First-principles data

Within r2SCAN+U+rVV10, CuSO4·5H2O (P-1) is found to have a total magnetic moment per atom of 0.05 μ_B/atom.
trigonal Ba3Sc2NpO9 (P-3m1, trigonal) was studied in r2SCAN, where its electron band mass equals 23.00 m_e.
Within r2SCAN, orthorhombic TaRuB (Pmma, orthorhombic) (remark: metallic, and in good metals electrons carry most of the heat) is found to have a K/G of 1.98, a longitudinal acoustic velocity of 6.20 km/s, a S-wave velocity V_S of 3.40 km/s, a mean sound speed of 3.79 km/s, a Debye temperature θ_D of 492 K and a κ_L,min of 1.4 W m⁻¹ K⁻¹.
orthorhombic ThInH (Cmcm, orthorhombic) was studied in r2SCAN, where its L* (CIELAB colour) equals 78, its CIELAB a* equals -2, its colour coordinate b* equals 0.00 and its C* equals 2.
Within r2SCAN, Hf2RuAu (P4/mmm) is found to have an atomic volume of 18.2 Å3/atom.
Within r2SCAN+rVV10, tetragonal TlIn2Br2Cl (I4/mmm, tetragonal) is found to have a VB1–VB2 splitting of 0.31 eV.
Within r2SCAN, cubic MgNbIrCu (F-43m, cubic) is found to have a L* (CIELAB colour) of 79, a CIELAB a* of 6, a colour coordinate b* of 3 and a C* of 7.
Within r2SCAN, Mo12NiSi3 (Pmmm) is found to have an unscreened Drude ħω_p of 3.73 eV, a lowest of the three principal unscreened plasma energies of 2.65 eV, a ħω of the lowest plasmon of 23.16 eV, a solar absorptance at zero transmittance of 35 %, a T_vis of a 10 nm film of 12 % and a hyperbolic window width of 0.00 eV.
Within r2SCAN shifted to the HSE06 gap, tetragonal Ba2Ca2OSe2F2 (I4/mmm, tetragonal) is found to have an index of refraction at 589 nm for light polarized perpendicular to the c-axis of 2.06 and a c-axis refractive index at 589 nm of 2.02.
Within r2SCAN, Rh3B (Cmcm) is found to have a 450 nm reflectance of 62 %, a 550 nm reflectance of 67 %, a 633 nm reflectance of 68 % and a 650 nm reflectance of 68 %.
Within r2SCAN+U+rVV10, MnGaICl4 (C2/m) is found to have an E_above_hull of 68 meV atom⁻¹, a density of 3.08 g/cc and a ΔE_f with SOC of -1.231 eV per atom.
Within r2SCAN, monoclinic NaTaSiO5 (C2/c, monoclinic) is found to have a Na-site V_zz of -1.55 ×10²¹ V/m², a Na quadrupolar asymmetry parameter η_Q of 0.93, an absolute value of eQV_zz/h at the sodium nucleus of 3.89 MHz, a frequency of the uppermost Na NQR line of 2.21 MHz, a Ta-site V_zz of -21.7 ×10²¹ V/m² and a Ta quadrupolar asymmetry parameter η_Q of 0.71.
Within HSE06, monoclinic Ba2Sr3As4 (P21/c, monoclinic) is found to have a computed minimum direct band gap of 1.43 eV and a computed band gap with SOC of 1.27 eV.
Within r2SCAN, Ca2Pt4CuAl3 (P-4m2) is found to have a Ca-site V_zz of 1.70 ×10²¹ V/m², a Ca quadrupolar asymmetry parameter η_Q of 0.33, an absolute value of eQV_zz/h at the calcium nucleus of 1.68 MHz, a frequency of the uppermost Ca NQR line of 0.356 MHz, a Cu-site V_zz of -0.17 ×10²¹ V/m² and a Cu quadrupolar asymmetry parameter η_Q of 0.00.
triclinic CuRe2O8 (P-1, triclinic) was studied in r2SCAN+rVV10, where its electron effective mass m* (in-plane) equals 15 m_e, its density-of-states mass of conduction electrons equals 12 m_e, its effective density of states in the conduction band at room temperature equals 9.9e+20 cm⁻³, its gap to the next-higher conduction band in the same spin channel equals 1.82 eV, its absolute energy difference between the majority- and minority-spin conduction band edges equals 1.88 eV and its m_h equals 5.6 m_e.
MgCoGa (Imma) was studied in r2SCAN, where its L* (CIELAB colour) equals 79, its CIELAB a* equals 1, its colour coordinate b* equals 4 and its C* equals 4.
monoclinic Sr2InSn4 (P21/m, monoclinic) was studied in r2SCAN, where its elastic stiffness C46 equals 3.0 GPa.
Within r2SCAN+rVV10, monoclinic C8H4N8Tl2 (C2/c, monoclinic) is found to have a number of electrons in occupied 6s states per Tl atom of 1.9, a mean energy of the filled thallium 6s states measured from the valence band edge of -3.10 eV, a number of electrons in occupied 6p states per Tl atom of 0.6, a mean energy of the filled thallium 6p states measured from the valence band edge of -3.67 eV, a number of electrons in occupied 2p states per C atom of 2.8 and a mean energy of the filled carbon 2p states measured from the valence band edge of -5.00 eV.
orthorhombic Ru3Ga2Al (Cmmm, orthorhombic) was studied in r2SCAN (remark: metallic, and in good metals electrons carry most of the heat), where its K/G equals 2.06, its longitudinal acoustic velocity equals 6.19 km/s, its S-wave velocity V_S equals 3.36 km/s, its mean sound speed equals 3.75 km/s, its Debye temperature θ_D equals 470 K and its κ_L,min equals 1.3 W m⁻¹ K⁻¹.
monoclinic Sc8As4S3 (C2/m, monoclinic) was studied in r2SCAN, where its partial DOS of Sc 3d states at E_F per eV and Sc atom equals 0.75, its partial DOS of As 4s states at E_F per eV and As atom equals 0.003, its partial DOS of As 4p states at E_F per eV and As atom equals 0.070 and its partial DOS of S 3p states at E_F per eV and S atom equals 0.059.
cubic CeNi2 (Fd-3m, cubic) was studied in r2SCAN, where its density of states at the Fermi energy equals 1.44 per eV per atom.
Within r2SCAN+rVV10 shifted to the HSE06 gap, orthorhombic K2CuCl3F (Amm2, orthorhombic) is found to have a n_a(589 nm) of 1.55, a RI at 589 nm (along b) of 1.76 and a c-axis refractive index at 589 nm of 1.72.
Within r2SCAN, LaYAl2 (Imm2) is found to have an E_f of -0.39 eV per atom.
Within r2SCAN, orthorhombic Ag2Au3Al (Cmmm, orthorhombic) is found to have a shortest Au–Al bond length of 2.69 angstrom and a shortest Ag–Au bond length of 2.79 angstrom.